Calculations on Zr substituting for Hf in HfTi4NbN6 (P4mm) (1 in 4) with DFT (r2SCAN) yield a unit cell dimension a of 3.066 Å, a lattice constant c of 12.96 Å, an avg. dopant–NN distance (6 neighbors) of 2.207 Å and an atomic volume change ΔΩ/Ω_0 of 0.134 %.